DFT results

Task: estimate the r2SCAN+SOC result for YOs2GeAs (space group I4mm, #107).
Answer: volume 17.7 Å3/atom

Task: estimate the HSE06+BSE result for NH4I (space group Imm2, #44) (at the lattice parameters of NH4At).
Answer: binding energy Eb of the lowest-energy direct exciton 0.698 eV

Task: estimate the LDA result for hR24-WB3 (space group R-3m, #166).
Answer: volume 9.0 Å3/atom

Task: estimate the PET-MAD-S 1.6 (machine-learned potential) result for CsRbLi4F6 (space group Cmmm).
Answer: compression modulus 50 GPa

Q: What does HSE give for Nb3Ru4Al intermetallic (space group I4/mmm, #139)?
A: The density of states within about 0.2 eV of the Fermi energy is 0.510 states/eV per atom.

Q: What does HSE give for vanadium silicide (VSi) (space group P213, #198) (at the lattice parameters of WSi)?
A: The computed energy gap is 0.00 eV.

Task: estimate the GGA-PBEsol result for PbB2HfO6 (space group R-3, #148).
Answer: static k value 21.6

Q: What does HISS give for tungsten ruthenium nitride (WRuN) (space group P2/m, #10)?
A: The computed energy gap is 0.00 eV.